DFT results

According to DD-PBE0 on HSE06 geometries, F on C's site next to interstitial N in 4H-SiC in P63mc (4H polytype, charge +1, spin 1/2, on the hexagonal site of C, about Cs symmetry, nucleus: C with 4 Si at 1.87 to 1.90 Å, 2.53 Å from the atom with the most spin) (remark: a lower, rearranged state exists) has a carbon-13 contact hyperfine coupling of 30.1 MHz, a b(¹³C) (where A∥ = a + 2b) of 10.1 MHz and an atomic spin population (Voronoi partitioning) of 0.091 electrons.